DFT results

At the r2SCAN shifted to the HSE06 gap level, Ca2PtO4 (Imma, orthorhombic) shows a direct-transition absorption onset at α = 1 × 10⁴ cm⁻¹ of 3.06 eV, a theoretical offset of the absorption onset above the band gap of 0.35 eV, a direct-transition absorption onset at α = 10 × 10⁴ cm⁻¹ of 4.39 eV, a direct contribution to the absorption coefficient at 589 nm of 0.00 per μm and a η_max of an ideal 0.5 μm thick solar cell (direct transitions only) of 3.3 %.